Simulation summary

Task: estimate the r2SCAN+D3(BJ) result for Ge1 S8 V3 in #71 (remark: doubtful: the cell and its end members may not have kept one structure).
Answer: energy relative to the composition-weighted average of VS2 and GeS2 in their P42/mnm forms -42.29 meV/atom